{"compound": "Na2CrOCl5", "space_group": "Cm", "method": "hybrid DFT (HSE06)", "theoretical density [g/cm^3]": 2.041, "average nearest-neighbor distance ⟨dNN⟩ [Å]": 2.239, "a-axis lattice constant [Å]": 6.694, "b [Å]": 11.81, "lattice parameter c [Å]": 6.536, "lattice angle β of the conventional cell [degrees]": 113.5}
{"compound": "Sr4As2BrI", "space_group": "R-3m", "method": "DFT (r2SCAN)", "theoretical density [g/cm^3]": 4.231, "average nearest-neighbor distance ⟨dNN⟩ [Å]": 3.175, "a-axis lattice constant [Å]": 4.584, "lattice parameter c [Å]": 45.75, "average distance from the As site to its 6 nearest neighbors [Å]": 3.075}
{"compound": "hexagonal MgPd5", "space_group": "#189", "method": "DFT (r2SCAN)", "theoretical density [g/cm^3]": 10.18, "average nearest-neighbor distance ⟨dNN⟩ [Å]": 2.771, "a-axis lattice constant [Å]": 4.813, "lattice parameter c [Å]": 4.524, "average distance from the Mg site to its 12 nearest neighbors [Å]": 2.780}
{"compound": "cubic ScRuRhGa", "space_group": "#216", "method": "DFT (r2SCAN)", "theoretical density [g/cm^3]": 8.939, "average nearest-neighbor distance ⟨dNN⟩ [Å]": 2.679, "a-axis lattice constant [Å]": 6.186, "average distance from the Sc site to its 8 nearest neighbors [Å]": 2.679}